Computed values

At the r2SCAN on HSE06 geometries level, gallium-site zinc paired with gallium-site iron in hexagonal GaN (charge 0, spin 2, about C1 symmetry, nucleus: N with 1 Fe at 1.95 Å and 3 Ga at 1.95 to 1.97 Å, 1.95 Å from the atom with the most spin) shows a ¹⁴N quadrupole coupling constant e²qQ/h of -0.79 MHz and a ∫(ρ↑ − ρ↓) dV over the atom's Voronoi cell of 0.179 electrons.

At the r2SCAN level, tantalum-site vanadium in Ta3N5 (space group No. 63) (8f Wyckoff site, 6 N neighbours, mean distance 2.09 Å) shows a Bader charge of the V atom in charge state +4 of 1.96 e, a Bader charge of the V atom in charge state 0 of 2.05 e, a Bader charge of the V atom in charge state -1 of 1.96 e and a Bader charge of the V atom in charge state -2 of 1.79 e.

At the HISS level, V_Si near the interface of HfO2/SiO2 on Si(110) (at a depth of 6.5 Å in the Si from interface 1, between its upper (110) surface and SiO2, site bound to 4 Si) (remark: one site in one model; a nearby site is lower; a lower state of another sort isn't counted; a broken-symmetry spin state; the same calculation in HSE06 missed its lab check) shows an ε(+1/0) − E_VBM, Si of 0.26 eV and an ε(0/-1) − E_VBM, Si of 1.08 eV.

At the r2SCAN on HSE06 geometries level, Ca on Al's site next to Zn on Al's site in wurtzite AlN (space group P63mc) (charge -1, spin 1/2, about Cs symmetry, nucleus: N with 4 Al at 1.86 to 1.91 Å, 2.79 Å from the atom with the most spin, mean of 2 alike) (remark: the sign means little, as η is near 1) shows a ¹⁴N quadrupole coupling constant e²qQ/h of -0.22 MHz.

According to r2SCAN+rVV10, the 4-cation-layer rutile (P42/mnm) TiO2(110) slab in vacuum (2×1 slab, both faces treated alike, 1 × (2 N substituting 3 O) per face, per 38 Å² cell) (remark: not checked against measurements) has an E_surf (mean of both faces, relative to the crystal and free NH3 and H2O at 0 K) of 2.91 J m⁻², a reaction energy per 3 O replaced by 2 N in the bare film, consuming NH3 and releasing H2O (negative if favorable) of 4.958 eV, an absolute value of the vacuum-level discontinuity across the film of 0.00 eV and an ionisation energy minus that of the adsorbate-free film (taken from the bulk valence band edge, mean of both sides) of -0.91 eV.

According to PBEsol on HSE06 geometries, a vacancy on the arsenic sublattice paired with a gallium-on-arsenic antisite in zinc-blende GaAs (charge +2, spin 1/2, about Cs symmetry, nucleus: Ga with 4 Ga at 2.35 to 2.46 Å, part of the defect and with the most spin) (remark: probably depends on the cell's size; the isotropic part lacks core polarization) has an isotropic hf interaction constant a of ⁶⁹Ga of -20.1 MHz and a ⁶⁹Ga anisotropic hyperfine parameter b (A∥ = a + 2b) of 56.9 MHz.

At the transition-state theory on r2SCAN+rVV10 level, the reaction B(CH3)3(g) → B(CH3)2* + CH3* (dissociative adsorption) at neighbouring atoms of two dimers in one row (bare Si and bare Si) on otherwise H-covered Si(001) with a (2×1) reconstruction (2.36 nm² surface cell) (remark: this method missed its lab check on barriers) shows a log10 of the surface reaction rate constant in s⁻¹, starting from the adsorbed state, at 400 °C of 11.3, a log10 of the surface reaction rate constant in s⁻¹, starting from the adsorbed state, at 600 °C of 11.6, a log10 of the surface reaction rate constant in s⁻¹, starting from the adsorbed state, at 800 °C of 11.9 and a log10 of the surface reaction rate constant in s⁻¹, starting from the adsorbed state, at 1000 °C of 12.0.

According to rev-vdW-DF2, the elementary step SiF3* → SiF2* + F* at the Co/Si-terminated (110) surface of CoSi2 has a Si-F separation at the saddle point for the dissociating bond of 2.58 angstrom, a magnitude of the imaginary frequency at the transition state in the rigid-slab approximation of 40 cm^-1, a net Bader charge of the adsorbate at the transition state of -0.61 e and a zero-point energy correction to the forward activation energy of -0.03 eV.